Calculations on KPbCrF6 (F-43m) with r²SCAN+U yield a ΔEf of -2.89 eV/atom.
With r2SCAN, we obtain for LiThIr2 (Fm-3m, no. 225) (spin-unpolarized) a ΔEf of -0.46 eV/atom.
Calculations on Heusler Ru2TaAl (Fm-3m) with PBE yield a ΔEf of -0.73 eV/atom.
Calculations on ZnSiF6 (R-3, no. 148) with r2SCAN yield a ΔEf of -3.12 eV/atom.
Calculations on Cs3Au3Bi2 (R-3m, no. 166) with r²SCAN+rVV10 yield a ΔEf of -0.45 eV/atom.
With r²SCAN+rVV10, we obtain for Ba2Sn (P42/mnm) a ΔEf of -0.52 eV/atom.
Calculations on KFeTi2O6 (Immm, no. 71) with r2SCAN yield a ΔEf of -2.74 eV/atom.
With r²SCAN+rVV10, we obtain for RbNaBe2O3 (Pna2_1, no. 33) a ΔEf of -2.32 eV/atom.
Calculations on PbIn2Se4 (Cccm, no. 66) with r²SCAN+rVV10 yield a ΔEf of -0.66 eV/atom.
With r²SCAN+U, we obtain for NiMoO4(OH) (P-1, no. 2) a ΔEf of -1.38 eV/atom.
Calculations on K3Sb3O8 (P-3m1, no. 164) with r2SCAN yield a ΔEf of -1.52 eV/atom.
With HSE06, we obtain for MgSiF6 (R-3, no. 148) a ΔEf of -3.50 eV/atom.